Calculated properties

Within PET-MAD-S 1.6 (machine-learned potential), a neutral missing copper atom (V_Cu) (site 1 of 3) in rhombohedral Sn2CuAu (space group R3, rhombohedral) (relative to the pure elements, supercell of 24 atoms) is found to have an energy of formation of 0.3 eV.

Within MACE-MPA-0 (machine-learned potential), a neutral missing nitrogen atom (V_N) in tetragonal HfN (hafnium nitride) (space group I4/mmm, tetragonal) (N-rich chemical potentials, 32 atoms per supercell, biaxial ε∥ = +0.75% in (001)) is found to have an energy of formation of 3.2 eV.

Within r²SCAN, a neutral Ti vacancy in Be12Ti (space group I4/mmm) (52-atom cell, Be-rich) is found to have an energy of formation of 2.4 eV.

A neutral N vacancy (site 4 of 4) in Ti5Nb2N7 (space group C2/m) (42-atom cell, from the pure elements) was studied in GGA-PBE, where its energy of formation equals 2.1 eV.